Computed values

Calculations on the helium interstitial in Si2ON2 in Pbcn, no. 60 with r²SCAN yield a single-atom helium binding energy in the host of -0.34 eV, a relaxation volume Ω_rel of an interstitial helium atom of 3.9 Å^3 and a total magnetic moment of the cell with one extra He atom relative to the pristine cell of 0.00 Bohr magnetons.